Heusler AlCo₂Ti by PBEsol+DMFT -> long-time d-shell moment in the paramagnet (maximum over sites) 0.341 μB, maximum short-time (τ = 0) d-shell moment 1.582 μB
rhombohedral BiFeO3 (space group R3c), Pd substituting for Fe, 1 in 6 by PBEsol (remark: doubtful) -> calculated widest band gap in the vicinity of the Fermi level 0.285 eV
monoclinic Si₃Ge₂Sn (space group Cm), bismuth incorporated on the tin sublattice (next to 4 Ge), 1 in 6 by r2SCAN+SOC (remark: doubtful: it includes the strain energy of another functional's geometry) -> substitution energy 1.15 eV
tetragonal Ni₂YSiP (100) surface (space group I4mm), 3.9 Å film by PBEsol -> calculated VBM–CBM gap 0.00 eV
SrCaMnO4 (space group I4mm) by TM -> maximum spin magnetic moment on a single atom 2.568 μB
monoclinic Sr₆S₅Se (010) surface (space group C2/m), 12.7 Å film by r2SCAN -> calculated minimum direct band gap 2.678 eV
β-As2Te3 (space group R-3m), Si substituting for As, 1 in 14 by rVV10 -> substitution energy 0.46 eV
tetragonal Ag₄SiO₄ (001) surface (space group P4₂/n), 9.3 Å film by r2SCAN+SOC -> ionization potential (IP) 6.29 eV
Hf3TiRh4Si4 (space group Pm) by PET-OMat-S (machine-learned potential) -> G_VRH 84.60 GPa, aggregate Young's modulus Y (VRH) 220.0 GPa, highest Γ-point phonon frequency of the simulation cell 389.1 cm-1, E_mix (ref. TiRhSi and HfRhSi, both Pnma) 2.934 meV per atom, νH 0.300, longitudinal sound speed in the polycrystalline material 5.485 km/s
trigonal Ta₅HfC₆ (space group P-3m1), neutral tantalum vacancy (site 2 of 3), 48-atom cell, from the pure elements by r2SCAN+SOC (remark: doubtful: it includes the strain energy of another functional's geometry) -> defect formation energy 4.03 eV
triclinic Al₅Ti₂ (space group P-1), neutral nitrogen interstitial, 28-atom cell by PBEsol -> D(E) averaged from about 0.4 eV below to about 0.4 eV above EF 0.584 states/eV per atom
hexagonal FeV₃Nb₂ (10-10) surface (space group P6₃/mmc), 12.9 Å film by r2SCAN -> D(E) averaged from about 0.2 eV below to about 0.2 eV above EF 1.194 states/eV per atom
tetragonal RhMo₂V₃ (110) surface (space group P4/mmm), 8.6 Å film by SG4 -> D(E) averaged from about 0.2 eV below to about 0.2 eV above EF 1.163 states/eV per atom
rhombohedral Ga₃ZnCo₄ (11-20) surface (space group R-3m), 10.0 Å film by PBEsol -> workfunction 4.94 eV
wurtzite-stannite HgCu₂SiS₄ by DD-r2SCANH+SOC -> calculated widest band gap in the vicinity of the Fermi level 1.586 eV, calculated energy of the lowest unoccupied state relative to the highest occupied state 1.586 eV
rhombohedral Ti₂CAs (space group R-3m) by HSE06 -> D(E) averaged from about 0.2 eV below to about 0.2 eV above EF 0.443 states/eV per atom, Fermi velocity averaged over the Fermi surface 4.740 10⁵ m/s
tetragonal MgSeO₄ (100) surface (space group I-4), 8.1 Å film by N12-SX -> EA 4.16 eV
triclinic Ga₁₃Si₂Al₅B₅As₂₅ (space group P1), far pair by HSE06 -> calculated widest band gap in the vicinity of the Fermi level 1.285 eV, calculated energy of the lowest unoccupied state relative to the highest occupied state 0.000 eV
MoSSe, phosphorus incorporated on the selenium sublattice in a sheet, 1 in 12 by HISS -> calculated widest band gap in the vicinity of the Fermi level 1.117 eV, calculated energy of the lowest unoccupied state relative to the highest occupied state 0.929 eV, net spin magnetization integrated over the cell 1 μB, maximum spin magnetic moment on a single atom 0.322 μB
tetragonal PdK₅O₂I (space group P4/mmm), strontium incorporated on the potassium sublattice (14-fold site), 1 in 20 by r2SCAN+SOC -> substitution energy -0.48 eV
Zr6AuGa (space group Pm-3) by r2SCAN -> D(E) averaged from about 0.4 eV below to about 0.4 eV above EF 0.859 states/eV per atom
rocksalt CrN, aluminum incorporated on the chromium sublattice, 1 in 16 by PBEsol+DMFT (remark: not the ground state) -> long-time d-shell moment in the paramagnet (maximum over sites) 2.645 μB, maximum short-time (τ = 0) d-shell moment 2.901 μB
orthorhombic Sn₅Ge₈Si (space group Imm2), indium incorporated on the germanium sublattice (site 6 of 8), 1 in 16 by r2SCAN+SOC -> D(E) averaged from about 0.4 eV below to about 0.4 eV above EF 0.110 states/eV per atom
orthorhombic Al₆Rh₃Co₂Ru (space group Pmm2) by SCAN -> D(E) averaged from about 0.4 eV below to about 0.4 eV above EF 0.250 states/eV per atom
AlZnPS, thin (11-20)-oriented layer, about 13 Å thick (on the ordered crystal's own axes), with Sb for the outermost P by r2SCAN -> ionization potential (IP) 5.73 eV
Sb2SSe2 (space group R3m), sheet, 2 layers by r2SCAN+D3(BJ) -> cleavage energy Ecl 0.35 J m-2
trigonal Mg₂SeTe (11-20) surface (space group P3m1), 8.8 Å film by HSE06 -> EA 3.07 eV
hexagonal Pt₂B (space group P6₃/mmc), iron incorporated on the platinum sublattice, 1 in 16 by HSE06 -> D(E) averaged from about 0.4 eV below to about 0.4 eV above EF 0.383 states/eV per atom, spin polarisation near the Fermi level -7.03 %, net spin magnetization integrated over the cell 3.535 μB, maximum spin magnetic moment on a single atom 3.138 μB
monoclinic BiLaO₂Te (space group P2₁/m) by HSE06 -> mean Te–neighbor distance (11 nearest neighbors) 3.531 Å
Zr3NbSi4C8 (space group Pm), neutral Zr-on-Si antisite (site 4 of 4), 32-atom cell, from the pure elements by PBEsol -> defect formation energy 0.23 eV
WRhPtNi (space group I-4m2), Zn substituting for Pt, 1 in 8 by OFR2 -> D(E) averaged from about 0.4 eV below to about 0.4 eV above EF 0.702 states/eV per atom
SrZn2P2 (space group P-3m1) by PBEsol -> mean atomic volume 19.9 Å^3/atom